Calculated properties

DFT (PBEsol) gives TaNi6Cd intermetallic (space group P4/mmm, #123) (remark: without LO-TO splitting) a highest zone-center phonon frequency of 261 cm-1.
EAM (force field) gives TiPd (space group Pmma) (on the lattice of TiAg) (remark: without LO-TO splitting) a highest zone-center phonon frequency of 221 cm-1.